## C7 Si1 [P4̄3m, cubic], +0.8% biaxial strain in the (001) plane
PET-OMat-S (machine-learned potential) results
E(ε) − E(0): 2.006 meV/atom
half-trace of the in-plane stress tensor (compression negative): 5.852 GPa

## wurtzite AlN [P63mc], -1.5% biaxial strain in the (0001) plane, other dimensions held
MEAM (force field) results
lowest zone-centre optic mode frequency (negative when imaginary): 185.3 1/cm

## As1 Ga1 P1 Sb1 [Pmm2, orthorhombic]
PET-MAD-S 1.6 (machine-learned potential) results
formation energy per atom: 0.15 eV atom⁻¹

## Cd2Bi [P-6m2]
DFT (PBE) results
formation energy per atom: 0.12 eV atom⁻¹

## Nd4 O8 Pb1 Sr1 [Amm2, orthorhombic], +1.5% biaxial strain in the (010) plane
DFT (PBE) results
cell volume per atom: 17.2 Å^3/atom

## Ge3Si3N8 [R3], +1% uniaxial strain along [0001]
DFT (PBE) results
calculated bandgap energy: 2.74 eV

## N2 Ti1 Zr1 [P4/mmm, tetragonal], at 1.5 GPa
DFT (PBEsol) results
cell volume per atom: 10.7 Å^3/atom

## Mo1 Si6 Ti1 V1 [P2, monoclinic]
WC results
cell volume per atom: 13.3 Å^3/atom

## Ag1 Ge1 Zr1 [I4/mmm, tetragonal], +1% uniaxial strain along [110]
PET-MAD-S 1.6 (machine-learned potential) results
E(ε) − E(0): 1.401 meV/atom
uniaxial tensile stress (negative in compression): 2.347 GPa

## RuCoNiGe6 [P3m1]
r2SCAN meta-GGA results
cell volume per atom: 15.6 Å^3/atom

## Se4 Sn1 Zr1, two-dimensional (2D) nanosheet
revPBE results
work function φ: 5.84 eV

## Li2BiSbS6 [R-3]
DFT (PBEsol) results
formation energy per atom: -0.29 eV atom⁻¹